Simulation summary

Hf<sub>2</sub>ZrTiN<sub>4</sub> (space group #12) by PET-OMat-S (machine-learned potential) (remark: without LO-TO splitting) -> top optical phonon 546 cm⁻¹
CoCu<sub>3</sub> (11-20) surface (space group #166), 6.2 Å thick film by DFT (PBEsol) -> work function 4.56 eV
Pd<sub>2</sub>Au<sub>3</sub> (100) surface (space group #12), 8.1 Å thick film by DFT (PBEsol) -> mean distance to the nearest neighbour 2.754 Å, distance between the film's outermost nuclei 7.045 Å, shortest distance between two atoms 2.731 Å
RuTi (space group Pm-3m), (110) surface, 6.4 Å film by SevenNet-0 (machine-learned potential) -> surface energy 1.77 J/m²
FeCoNi (100) surface (space group #44), 6.0 Å thick film by DFT-LDA -> largest spin moment on one atom 2.740 μB
2H-copper aluminum dioxide (11-20) surface, 4.3 Å thick film by SevenNet-l3i5 (machine-learned potential) -> surface energy 1.33 J/m²
2H-elemental silicon (0001) surface, 9.5-Å-thick slab passivated with hydrogen by HSE06@PBE -> electron affinity 3.46 eV
FePt2Ni (space group P4/mmm), neutral Fe vacancy, 32-atom cell, from the pure elements by PET-OMat-S (machine-learned potential) -> defect formation energy 1.33 eV
AgCu (space group #129) by rSCAN -> density of states within about 0.4 eV of the Fermi level 0.270 states/eV per atom
K2GeF6 (space group P-3m1), (10-10) surface, 9.7 Å film by HSE06@PBE -> ionization potential 9.23 eV
SnCSi<sub>14</sub> (space group #111), neutral Si monovacancy (V<sub>Si</sub>) (site 5 of 5), 32-atom supercell, referenced to the pure elements by r2SCAN meta-GGA (remark: doubtful: it includes the strain energy of another functional's geometry) -> defect formation energy 1.98 eV
ordered Sb<sub>2</sub>S<sub>1.5</sub>Te<sub>1.5</sub> (space group #12), 2D sheet, 1-layer-thick film by PBE+D3(BJ) -> ionization potential 5.20 eV
SrCdSnH<sub>2</sub> (11-20) surface (space group #156), 9.5 Å thick film by RPBE -> electron affinity 3.24 eV
A15 Nb3Al (space group Pm-3n), neutral Nb-on-Al antisite, 32-atom cell by r2SCAN meta-GGA -> mean outward shift of the defect site's first shell of neighbours 0.024 Å, largest shift of a host atom 0.034 Å
In3P2As (space group P3m1), (11-20) surface, 8.4 Å film by HSE06@PBE -> electron affinity 3.80 eV
zinc rhodate (space group #227), neutral Rh-on-Zn antisite defect (Rh<sub>Zn</sub>), supercell size: 56 atoms by DFT (PBE) -> net spin moment of the cell 3 μB
Hf<sub>2</sub>N<sub>2</sub>O (101) surface (space group #139), 7.4 Å thick film by TPSS -> ionization potential 4.95 eV
LaYCu<sub>2</sub>Sb<sub>4</sub> (space group #99), Zr on the La site (Zr<sub>La</sub>), substituted fraction x = 1/4 by r²SCAN+D3(BJ)-ATM -> density of states within about 0.4 eV of the Fermi level 0.245 states/eV per atom
YLuTa<sub>2</sub>O<sub>8</sub> (space group #3), neutral Lu self-interstitial (Lu<sub>i</sub>), supercell size: 24 atoms by optB88-vdW -> calculated widest gap near the Fermi level 2.047 eV, calculated gap between filled and empty levels 0.101 eV
tetragonal rutile tin(IV) oxide, In on the Sn site (In<sub>Sn</sub>), substituted fraction x = 1/8 by DFT-LDA (remark: doubtful: it includes the strain energy of another functional's geometry) -> substitution energy 2.42 eV
AgTlSe (010) surface (space group #62), 11.5 Å thick film by PBE0@PBE -> calculated smallest direct gap 2.238 eV
ZrSnS<sub>4</sub> (110) surface (space group #74), 5.1 Å thick film by DFT-LDA -> mean distance to the nearest neighbour 2.423 Å, distance between the film's outermost nuclei 3.044 Å, shortest distance between two atoms 2.399 Å
GaAl<sub>2</sub>As<sub>3</sub> (space group #44) by HSE06@PBE -> calculated smallest direct gap 2.205 eV
MoReS<sub>2</sub>Te<sub>2</sub> (space group #44), As on the S site (As<sub>S</sub>) (next to 2 Mo and 1 Re), substituted fraction x = 1/8 by PET-MAD-S 1.6 (machine-learned potential) -> substitution energy 1.41 eV
Ag3In (space group P-3m1) by DFT-LDA (remark: doubtful) -> density of states within about 0.4 eV of the Fermi level 0.289 states/eV per atom
LiP<sub>5</sub> (space group #33) by r2SCAN meta-GGA -> calculated smallest direct gap 1.537 eV
CdI2-type zirconium(IV) telluride, Cl on the Te site (Cl<sub>Te</sub>), substituted fraction x = 1/18 by r²SCAN+D3(BJ) -> density of states within about 0.4 eV of the Fermi level 0.264 states/eV per atom
InGa<sub>2</sub>AlSb<sub>4</sub> (space group #1), neutral Al-on-Ga antisite defect (Al<sub>Ga</sub>) (site 1 of 2), 32-atom supercell, referenced to the pure elements by DFT (PBEsol) -> defect formation energy 0.02 eV
HfTeS<sub>2</sub> (space group #11), 2D sheet, 1-layer-thick film by PBE+D3(BJ) (remark: doubtful: differences from other cells or methods may come from unequal k-meshes, smearings or other settings) -> cleavage energy 0.51 J/m²
Cu<sub>2</sub>CdTiS<sub>4</sub> (100) surface (space group #121), 13.6 Å thick film by r2SCAN meta-GGA -> ionization potential 6.41 eV
kyanite (Al<sub>2</sub>SiO<sub>5</sub>), neutral O monovacancy (V<sub>O</sub>) (site 3 of 10), 32-atom supercell, referenced to the pure elements by r²SCAN+rVV10 (remark: doubtful: it includes the strain energy of another functional's geometry) -> defect formation energy 6.62 eV
WAsBr, Te on the As site (Te<sub>As</sub>) in a sheet, biaxially strained in plane by +2%, doped at 1 in 12 by DFT-LDA (remark: doubtful) -> work function 5.24 eV